Q: What does r2SCAN+rVV10 give for Bi/Mo(110) (single adatom) (remark: this method missed its lab check on barriers)?
A: The activation energy for adatom hopping along the easiest direction is 0.518 eV.

Q: What does r2SCAN+rVV10 give for a single Mo adatom on Ta(110) covered by one pseudomorphic W layer (remark: not checked against measurements; the added element's arrangement is assumed)?
A: The activation energy for adatom hopping along the easiest direction is 0.950 eV.

Task: estimate the r2SCAN+rVV10 result for an isolated Co adatom on Cl-terminated Si(100)-(2×1) (one Cl per dimer atom) (remark: this method missed its lab check on barriers; the search for paths was incomplete; it lies within the top layers, so is no ordinary adatom; may depend on the cell and k-mesh; functionals disagree on its spin).
Answer: activation energy for adatom hopping along the easiest direction 1.135 eV

Q: What does r2SCAN+rVV10 give for a single adsorbed Ru atom on Ru(0001) surface-alloyed with Si to 25% of the top layer (remark: not checked against measurements; the slab's magnetism may be an artefact; the added element's arrangement is assumed)?
A: The activation energy for adatom hopping along the easiest direction is 0.952 eV and the adatom–surface atom exchange barrier, E$_{ex}$ is 1.077 eV.

Q: What does DFT (PBEsol) give for a single Mo adatom on W(110) with Al in a quarter of its top layer (remark: not checked against measurements; the added element's arrangement is assumed)?
A: The activation energy for adatom hopping along the easiest direction is 1.606 eV.

Q: What does HSE06//r2SCAN+rVV10 give for a single Ru adatom on clean GaN(10-10) (remark: the same calculation in r2SCAN+rVV10 missed its lab check on barriers)?
A: The activation energy for adatom hopping along the easiest direction is 0.087 eV and the hopping diffusion barrier E$_{hop}$ along the next-easiest direction after the easiest is 1.033 eV.

Q: What does rev-vdW-DF2 give for an individual Mg adatom on monolayer graphene (remark: the same calculation in r2SCAN+rVV10 missed its lab check on barriers)?
A: The activation energy for adatom hopping along the easiest direction is 0.002 eV.

Q: What does RPBE give for a single copper adatom on Co(0001) whose surface layer is a quarter Ru (remark: not checked against measurements; the added element's arrangement is assumed)?
A: The activation energy for adatom hopping along the easiest direction is 0.132 eV.

Q: What does r2SCAN+rVV10 give for Ir/Cu(111) (single adatom) (remark: this method missed its lab check on barriers)?
A: The activation energy for adatom hopping along the easiest direction is 0.036 eV.

Task: estimate the HSE06//r2SCAN+rVV10 result for a single Os adatom on one-layer MoS$_2$ (remark: the same calculation in r2SCAN+rVV10 missed its lab check on barriers).
Answer: activation energy for adatom hopping along the easiest direction 1.380 eV

Task: estimate the RPBE result for a single Cu adatom on 3% biaxially tensile-strained Rh(111) (remark: not checked against measurements; the program warned about an electronic state).
Answer: activation energy for adatom hopping along the easiest direction 0.102 eV

Q: What does r2SCAN+rVV10 give for a single Ir adatom on Ti(0001) under 1.5% of biaxial tension (remark: not checked against measurements)?
A: The activation energy for adatom hopping along the easiest direction is 0.210 eV.